DFT results

Calculations on the 28 In atoms in amorphous mixed oxide of indium, gallium and zinc in the atomic proportions 2:1:2 (defect-free, melt-quenched sample 4) with DFT (r2SCAN) (remark: such values missed their lab check, which had only other elements; a learned potential made the glass) yield an avg. ¹¹⁵In QCC magnitude (C_Q, all sites) of 191 MHz, a mean absolute value of C_Q (e²qQ/h) for ¹¹⁵In in the 14 InO5 polyhedra of 201 MHz and a mean absolute value of C_Q (e²qQ/h) for ¹¹⁵In in the 13 InO6 polyhedra of 181 MHz.
With DFT (r2SCAN), we obtain for an O atom (bonded to 2 In and 1 Ga; to 1 In, 1 Ga and 1 Zn without the defect; 2.58 Å from the defect) at interstitial H (charge -1; as H on metal; nearest metals In at 1.9 Å, Ga at 2.0 Å, Zn at 2.6 Å, Ga at 3.1 Å and Zn at 3.4 Å) in a-InGaZnO4 (remark: such values missed their lab check; a learned potential made the glass; usually not the lowest form at this charge) a ¹⁷O quadrupolar coupling constant C_Q of 4.91 MHz and a quadrupole asymmetry parameter η of 0.42.
Calculations on one Cu atom on free-standing graphene with a six-atom hole (one ring) whose 6 rim atoms each carry one F with rev-vdW-DF2 on r²SCAN+rVV10 geometries (remark: not checked against measurements; a trap on the path costs more to leave) yield a penetration barrier through the sheet from the landing site of 1.09 eV.
Calculations on an adlayer of CO on Ni(111) (0.85 nm² cell) with rev-vdW-DF2 (remark: a forced packing, past saturation) yield a Φ at 15.3 adsorbates per nm² of 7.22 eV and a q_Bader per adsorbate (average, 15.3 nm⁻²) of -0.24 e.
Calculations on a surface N atom (bonded to H and 3 Al; level with the adsorbate-free surface's top heavy atom) beside reacted MeOH (split into CH3O (on Al) and H (on N)) on clean (10-10) surface of AlN (coverage 1.08 × 10¹⁴ cm⁻²) with r²SCAN+rVV10 (remark: other products may be lower) yield a bonded N–H distance of 1.02 Å, a length of the shortest nitrogen–aluminum bond of 1.88 Å and a longest N–Al bond of 1.92 Å.
Calculations on the reaction Hf(CH3)* + F* + Al(CH3)3(g) → Hf(CH3)2* + AlF(CH3)2(g) at a top Hf atom (originally bonded to 5 F and 1 O) on F-covered amorphous HfO2 (6.7 F atoms/nm²) (surface unit cell of 1.19 nm²) with RPBE//r²SCAN+rVV10 (remark: not checked against measurements; a state may be metastable; one patch of a glass that a learned potential made; the surface is metastable, as it has a lower form) yield a reaction energy ΔE for taking up the ligand of 0.71 eV.
Calculations on the gas-phase reaction Pb(OtBu)4 → Pb(OtBu)3 + OtBu with r²SCAN-D4//PBE0-D3(BJ) (remark: not checked against measurements) yield a bond dissociation enthalpy, ΔH_298 of 167.7 kJ mol⁻¹.
With RPBE//rev-vdW-DF2, we obtain for the reaction AlH3I* → AlH2I* + H* on Al/Sc-terminated Al3Sc(111) (remark: a pose with a barely broken bond is lower; the saddle has no imaginary mode on a rigid slab) an activation barrier relative to the adsorbed reactant of 0.00 eV.
With PBE0-D3(BJ)//ωB97X-D3(BJ), we obtain for the gas-phase dissociative ionization e⁻ + SiMe3(dmp) → SiMe2(dmp) + CH3⁺ + 2 e⁻ (dmp: 3-dimethylaminopropyl) (remark: not checked against measurements) a thermochemical threshold at 0 K of 13.73 eV.
Calculations on CH2N* → CH2* + N* on Ru(10-15) with r²SCAN+rVV10//rev-vdW-DF2 (remark: not checked against measurements) yield a reaction energy at infinite separation of the adsorbed species of -0.42 eV.
Calculations on an O atom (bonded to 1 In and 3 Zn; 3.60 Å from the defect) at an O vacancy holding one H (charge -1; as H on metal; the missing O was bonded to 1 In and 3 Zn; nearest metals Zn at 1.8 Å, Zn at 2.2 Å, In at 2.3 Å, Zn at 2.5 Å and Zn at 3.1 Å) in amorphous In-Zn-O with In:Zn = 1:5 with DFT (r2SCAN) (remark: such values missed their lab check; a learned potential made the glass; it may ionize in a larger cell; metals trap two of the electrons, and in HSE06 such forms are almost never as stable as charge +1) yield a ¹⁷O quadrupolar coupling constant C_Q of -2.53 MHz and a quadrupole asymmetry parameter η of 0.26.
Calculations on the (210) facet of trimolybdenum silicide (Mo3Si) [Pm-3n] (outer planes as cut: Mo4Si/Mo/Si/Mo at depths of 0.0/0.5/1.1/1.6 Å) with rev-vdW-DF2 (remark: not checked against measurements) yield a WF of 4.67 eV.
With hybrid DFT (HSE06), we obtain for a Br-for-O substitution in bixbyite indium oxide (minimum-energy configuration at every charge state) (remark: not checked against measurements) a charge-state transition level (2+/1+) referenced to the VBM of 0.37 eV, a pressure dependence of the (+2/+1) level above E_V, d(E_T − E_V)/dP of -9 meV/GPa and a pressure coefficient of the (+2/+1) transition level relative to the conduction band, as depth below the CBM of 46 meV/GPa.
Calculations on the gas-phase dissociative ionization e⁻ + SiMe2Et → SiMeEt + CH3⁺ + 2 e⁻ with B2GP-PLYP-D3(BJ)//ωB97X-D3(BJ) (remark: not checked against measurements) yield a thermochemical threshold at 0 K of 12.45 eV.
Calculations on wurtzite-structure AlN containing 12.5 at.% magnesium and 12.5 at.% zirconium relative to total cations (zero stress, one Al36Mg6Zr6N48 SQS supercell, best unconstrained minimum-energy path found for switching 48 f.u.) with HSE06 on r²SCAN+rVV10 geometries yield a calculated bandgap (at the transition state) of 3.29 eV.
With harmonic transition-state theory on rev-vdW-DF2, we obtain for the breakup of surface-bound SiCl3OC(CH3)(CHC(CH3)(O)) into surface-bound acac and SiCl3 fragments on the IrSi(011) slab terminated by silicon (bulk cell edges b < a < c) (acac: acetylacetonate) (remark: this method missed its lab check on barriers; a lower, chelated state may have been missed) a log₁₀ of the forward rate constant k_f (s⁻¹) at 200 °C of -4.3, a log₁₀ of the forward rate constant k_f (s⁻¹) at 300 °C of -1.1 and a log₁₀ of the forward rate constant k_f (s⁻¹) at 400 °C of 1.1.
Calculations on Zn(C2H5)2 adsorbate on the bare W(110) surface (coverage 0.88 per nm², reacted: split into ZnC2H5 (on W) and C2H5 (on W), 1 Zn-C bond opened) with rev-vdW-DF2 (remark: the same calculation in r2SCAN+rVV10 missed its lab check; other products may be lower) yield an E_ads for reactive adsorption from the gas phase (negative if exothermic) of -2.68 eV.
With r²SCAN+rVV10, we obtain for H2Se adsorbed on bare Mo(110) (coverage 0.89 per nm², intact) (remark: at best metastable, as a reacted form is lower in r2SCAN+rVV10) an adsorbate net charge from Bader analysis of -0.15 e and a Δφ upon adsorption of -0.59 eV.
With r²SCAN with HSE06 band edges, we obtain for an In-for-Si substitution in beta-silicon nitride [P6_3/m] (remark: an unsure finite-size correction; the carriers may be the host's own; a charge may not be stable; the host's gap may be too narrow; this method missed its lab check) a charge-state transition level (1-/3-) referenced to the VBM of 5.45 eV and a charge-state transition level (1-/3-) under the CBM of 0.32 eV.
With a collision-limit estimate on ωB97M-V//PBE0-D3(BJ) with Lindemann falloff, we obtain for the gas-phase reaction cyclo[CH(CH(CH3)2)CH2CH2CH(CH3)CH2CH2] → cyclo[CH(CH3)CH2CH2CH(CHCH3)CH2CH2] + CH3 (remark: not checked against measurements) a log k upper limit (base 10, k in s⁻¹) at 300 °C and 100 Pa N2 of -12.6.
Calculations on a freestanding 0.68-nm-thick (110)-oriented thin film of iridium (Ir) [Fm-3m] (5-atomic-layer slab, ordered Cl adsorption on the top side at a coverage of 9.5 × 10¹⁴ atoms/cm²) with DFT (r2SCAN) (remark: this method missed its lab check on elements' work functions; magnetic here, unlike the bulk, perhaps spuriously) yield an average work function of the top and bottom surfaces of 5.48 eV.
With r²SCAN-D4//ωB97X-D3(BJ), we obtain for gaseous Sn(NEtMe)2 (name: bis(ethylmethylamido)tin) (remark: not checked against measurements) a vertical ionization energy of 6.97 eV, an adiabatic ionisation potential (AIP) of 6.79 eV, a vertical electron affinity of 0.18 eV, an adiabatic electron affinity of 0.55 eV and a vertical detachment energy of the anion of 0.78 eV.
With rev-vdW-DF2, we obtain for Mg in place of one Si atom 0.4 Å below the Si-terminated NbSi2(10-12) surface (remark: this method missed its lab check on pure metals) a formation energy of substitutional Mg on the Si site (referenced to the elemental solids) of 0.49 eV and an E_seg (vs. equivalent site 4.1 Å deep, negative when this site is preferred) of -1.09 eV.
With ωB97M-V/C-PCM//B3LYP-D4, we obtain for the cleavage of the Ge–Si bond by aqueous OH⁻ in the GeH(GeH3)(SiH3)-SiH3 cluster model of SiGe (with 3 extra water molecules treated explicitly, 1 mol L⁻¹ etchant, direct pathway involving no adduct) (remark: this method missed its lab check; no saddle was found, so a constrained structure stands in for it) a Gibbs free energy of the first transition state (Ge–O formation, Ge–Si cleavage and H transfer) relative to the separated reactants at 25 °C of 123.7 kJ mol⁻¹.
With rev-vdW-DF2, we obtain for an adsorption layer of NH2 on the molybdenum/nitrogen-terminated (001) facet of beta-phase Mo2N (1.08 nm² surface supercell) a Φ at 0.9 adsorbates per nm² of 3.92 eV, a q_Bader per adsorbate (average, 0.9 nm⁻²) of -0.49 e, a Φ at 3.7 adsorbates per nm² of 3.27 eV, a q_Bader per adsorbate (average, 3.7 nm⁻²) of -0.51 e, a Φ at 5.6 adsorbates per nm² of 2.84 eV and a q_Bader per adsorbate (average, 5.6 nm⁻²) of -0.52 e.
With ωB97M-V//ωB97X-D3(BJ), we obtain for anion dissociation (TiCl3I⁻ → TiCl2I⁻ + Cl, gas phase) (remark: not checked against measurements; unsure, as CCSD(T) disagrees) a 0 K dissociation energy of 4.42 eV.
With transition-state theory on r²SCAN+rVV10, we obtain for the reaction [C6H4N3]* + Ru(tmm)(CO)3 → [C6H4N3]Ru(tmm)(CO)2* + CO (Ru(tmm)(CO)3 = tricarbonyl(trimethylenemethane)ruthenium) at a full inhibitor layer of benzotriazole (bound by benzotriazole + OH* → C6H4N3* + H2O; 2.1 per nm²), less one molecule per cell, on amorphous SiO2 film surface with an areal OH density of 4.1/nm² (1.45 nm² surface unit cell, gas-phase pressure of 10 Pa) (remark: not checked against measurements; a lower path may exist; an unconfirmed saddle; one patch of a glass that a learned potential made; the reference layer relaxed to a lower form; the slab has a lower form; with estimated vibrations) a log10 of the prefactor of the reaction from the adsorbed state in s⁻¹ at 250 °C of 12.8 and a base-10 logarithm of the unimolecular rate constant from the adsorbed state in s⁻¹ at 250 °C of -7.8.
Calculations on the gas-phase reaction Al(hfac)(CH3)2 → Al(CH3)2 + hfac (hfac: hexafluoroacetylacetonate) with r²SCAN-D4//PBE0-D3(BJ) (remark: not checked against measurements) yield a reaction enthalpy Δ_rH at T = 298 K of 571.6 kJ mol⁻¹.
Calculations on MoCl5 adsorbed on a full inhibitor layer of phenol (bound by phenol + OH* → C6H5O* + H2O; 3.6 per nm²) on amorphous Al2O3 with 7.2 OH per nm² (1.11 nm² cell, gas at 10 Pa) with transition-state theory on r²SCAN+rVV10 (remark: not checked against measurements; one patch of a glass that a learned potential made; the slab has a lower form; with estimated vibrations) yield a log10 θ_eq of the intact molecule at 400 °C, neglecting reactions of -8.4.
Calculations on one Ag atom on free-standing monolayer 1H-MoSe2 with a vacancy of one Mo and all its six Se neighbours (where it lands) with r²SCAN+rVV10 yield a Q_B(Ag) of -0.21 e, a Hirshfeld spin population of Ag, N↑ − N↓ of 0.11 μ_B, a total spin moment M_tot of 5 μ_B and a r_min(Ag–Mo) of 3.09 Å.
Calculations on an interstitial O atom in alpha-germanium (at the measured lattice, charge 0, C1 but nearly C2 symmetry) with RPBE yield an average O–Ge bond length (2 bonds of the defect O, 64-site supercell, single k-point) of 1.799 Å.
With r²SCAN+rVV10, we obtain for a tetragonal P4mm BaTiO3(001) ferroelectric capacitor with Pt(001) electrodes under short-circuit boundary conditions (abrupt interfaces, fcc Pt metal strained to match a single-domain, TiO2-terminated film of 17 cation planes, biaxial film strain -3%) (remark: not checked against measurements) an out-of-plane strain ε_zz in the middle of the film (vs. bulk at the same in-plane lattice constants) of -0.5 % and an avg. out-of-plane polar cation–anion offset (bulk) of 0.24 Å.